Calculated properties

Formula & Space group & Theory & Mixing enthalpy with respect to P$\bar{1}$ KRb$_2$Pb$_2$Cl$_8$ and P$\bar{1}$ KRb$_2$Sn$_2$Cl$_8$ [meV/atom] \\
\hline
triclinic KRb2SnPbCl8 & #2 & GGA-PBEsol & -31.69 \\